DFT (r2SCAN) predicts that CrTi on amorphous ZrO2 (remark: a learned potential made the glass; this method failed a lab check: effective work function on HfO₂) has an effective work function of 3.78 eV.
DFT (r2SCAN) predicts that the interface between yttrium and a-HfO2 (remark: a learned potential made the glass; this method failed a lab check: effective work function on HfO₂) has an effective work function of 3.31 eV.
DFT (r2SCAN) gives the interface between Mg3Pt and a-ZrO2 (remark: a learned potential made the glass; this method failed a lab check: effective work function on HfO₂) an effective work function of 3.52 eV.
DFT (r2SCAN) predicts that the interface between Ir3Pt and a-SiO2 (remark: a learned potential made the glass) has an effective work function of 5.13 eV, a work function of the parted electrode of 5.26 eV and a unrelaxed work of separation of 0.632 J/m².
DFT (r2SCAN) gives the interface between Au3Ba and a-Al2O3 (remark: a learned potential made the glass; this method failed a lab check: effective work function on HfO₂) an effective work function of 3.46 eV.
DFT (r2SCAN) predicts that the interface between beryllium and a-ZrO2 (remark: a learned potential made the glass; this method failed a lab check: effective work function on HfO₂) has an effective work function of 3.71 eV.
DFT (r2SCAN) gives the interface between Zn3Ba and a-SiO2 (remark: a learned potential made the glass) an effective work function of 3.02 eV, a work function of the parted electrode of 2.25 eV and a unrelaxed work of separation of 1.59 J/m².
DFT (r2SCAN) gives Pt3Cu on amorphous HfSiO4 (remark: a learned potential made the glass; this method failed a lab check: effective work function on HfO₂) an effective work function of 5.28 eV.